| crystal | case | method | remark | segregation energy from a substitutional site in bulk Cu (negative if bound) [eV] |
|---|---|---|---|---|
| Se at the Σ5 (210)[001] symmetric tilt grain boundary in fcc Cu | substituting on the most open Cu site, one solute atom per 0.86 nm² | DFT-r2SCAN | this method missed its lab check | -0.64 |